Within r²SCAN+U, Na4Fe5Ge4Si3O24 (P1) is found to have a heat of formation of -2.13 eV atom⁻¹.

double perovskite NaLa2TaO6 was studied in r²SCAN, where its atomic volume equals 13.9 Å3/atom.

Ag2Ti4O9 (P-1) was studied in GGA-PBEsol, where its calculated minimum direct energy gap equals 1.61 eV.

Within r²SCAN, MoGeSi (I4mm) is found to have a D_calc of 7.67 g/cm³, an energy above the convex hull of competing phases of 60 meV/atom, an atomization energy per atom of 4.97 eV atom⁻¹ and a density of states at the Fermi level of 0.07 per eV per atom.

Within r²SCAN, TiFeNi4Al2 (P4/mmm) is found to have a maximum local magnetic moment of 3.10 μ_B, a saturation magnetic polarisation J_s of 0.00 T, a modulus of the electron spin polarization P(E_F) of 0.00 % and an energy of the lowest non-ferromagnetic order relative to the ferromagnetic state of -51 meV per magnetic atom.

Within r²SCAN, the (101) surface plane of In2SeS2 (I41md) (remark: may be polar) is found to have a surface energy of 0.52 J m-2.

Within HSEsol, silver orthovanadate (Ag3VO4) (C2/c) is found to have a net magnetization of 0.00 μB/atom.

Within r²SCAN, SrSc2W4Sb (Cmcm) is found to have a mean specific surface energy of the Wulff polyhedron of 0.81 J m-2, a Wulff area fraction of the main facet family of 68 %, an ECS flatness of 4.34, an elongation of the equilibrium crystal shape of 1.01, an equilibrium morphology sphericity of 0.66 and an E_form (5 nm NP) of -0.097 eV atom⁻¹.

scandium sesquitelluride (Sc2Te3) (Immm) was studied in r²SCAN+rVV10, where its heat of formation equals -1.41 eV atom⁻¹.

Within r²SCAN+rVV10, KLa2SbTe2 (P-3m1) is found to have a net magnetization of 0.00 μB/atom.

K2W2O7 (P21/c) was studied in r²SCAN, where its bulk modulus B_0 equals 60 GPa.

Within r²SCAN+rVV10, SrY2Al2Ge2Te3 (Cm) is found to have a calculated minimum direct energy gap of 0.37 eV and a calculated E_g^SOC of 0.00 eV.

FrRb11(OCN)11(SCN) (P1) was studied in r²SCANh, where its atomic volume equals 19.0 Å3/atom.

Lu4Ni3Si3I (P-6m2) was studied in r²SCAN, where its heat of formation equals -0.89 eV atom⁻¹.

Within r²SCAN, Sc6Pd7Al17 (Fm-3m) is found to have a D_calc of 5.03 g/cm³, an atomization energy per atom of 4.56 eV atom⁻¹ and a density of states at the Fermi level of 0.509 per eV per atom.

Within HSE06+D3, beryllium selenide (BeSe) (P63mc) is found to have a heat of formation of -0.92 eV atom⁻¹.

Within r²SCAN, Co5Ir (P-3m1) is found to have a bulk modulus B_0 of 232 GPa.

Ba3SrTi4O12 (I4mm) was studied in G0W0 with spin-orbit coupling, where its calculated bandgap equals 3.56 eV.

The (10-10) surface plane of niobium monophosphide (NbP) (P63/mmc) was studied in r²SCAN, where its surface energy equals 1.22 J m-2.

Within r²SCAN+rVV10, VCoGa2 (Fm-3m) is found to have a modulus of elasticity in shear of 74 GPa and a Young's modulus E of 193 GPa.

The (010) surface plane of bismuth orthovanadate (BiVO4) (Pbcn) was studied in the study of adsorption in HSE06 (starting from r²SCAN's structures), where its E_ads of OH (HSE06) equals 2.61 eV.

Within r²SCAN, the (10-11) surface of W3Mo3Al2 (R32) is found to have a surface energy of 2.99 J m-2.

K2Pt (I4/mcm) was studied in r²SCAN+rVV10, where its D_calc equals 4.88 g/cm³, its energy above the convex hull of competing phases equals 172 meV/atom, its atomization energy per atom equals 2.62 eV atom⁻¹ and its density of states at the Fermi level equals 0.44 per eV per atom.

Within r²SCAN, CoTaN2 (R-3m) is found to have a maximum local magnetic moment of 1.88 μ_B, a saturation magnetic polarisation J_s of 0.48 T, a modulus of the electron spin polarization P(E_F) of 62 % and an energy of the lowest non-ferromagnetic order relative to the ferromagnetic state of 21 meV per magnetic atom.